First-principles data

| crystal | space group | case | theory | result |
|---|---|---|---|---|
| CrHf2NbN4 | C2/m | on the lattice of CrTi2NbN4 | r2SCAN meta-GGA | DOS within ~0.2 eV of E_F 0.338 states/eV per atom; spin polarization ratio near the Fermi energy 11.66 %; largest single-site spin moment (m_max) 2.157 μ_B |
| RuSn₂ | I4/mcm | uniaxial strain ε = -2.4% along [100] | rSCAN | DOS within ~0.2 eV of E_F 0.554 states/eV per atom |
| TiMo₃N₄ | P2/m | under biaxial strain of +4.5% in the (001) plane, other dimensions fixed | r2SCAN meta-GGA | DOS within ~0.2 eV of E_F 0.508 states/eV per atom; energy difference ΔE with respect to the unstrained lattice 84.81 meV/atom; mean biaxial stress (tension positive) 27.62 GPa |
| Nb₃Sb₂ | R-3m | P = 4 GPa | r2SCAN meta-GGA | DOS within ~0.2 eV of E_F 0.658 states/eV per atom |
| niobium digermanide | I4/mmm | +1.5% (001) biaxial strain | r2SCAN+D3(BJ)-ATM+SOC | DOS within ~0.2 eV of E_F 0.304 states/eV per atom; avg. Fermi velocity v_F 7.244 10⁵ m/s; energy difference ΔE with respect to the unstrained lattice 7.375 meV/atom; mean biaxial stress (tension positive) 4.797 GPa |
| Zr₂Ni₄GaSb | P-3m1 | under uniaxial strain of +2% in the [1-100] direction, other dimensions fixed | DFT (PBEsol) | DOS within ~0.2 eV of E_F 0.564 states/eV per atom; energy difference ΔE with respect to the unstrained lattice 4.947 meV/atom; axial stress under uniaxial loading (tensile positive) 5.152 GPa |
| TiScBr₆ | R-3 | - | PBEsol+SOC | DOS within ~0.2 eV of E_F 0.715 states/eV per atom; largest single-site spin moment (m_max) 0.864 μ_B; magnitude of the largest atomic orbital magnetic moment 0.089 μ_B |
| Sc2OS2 | P4/nmm | - | DFT-LDA | DOS within ~0.2 eV of E_F 0.203 states/eV per atom |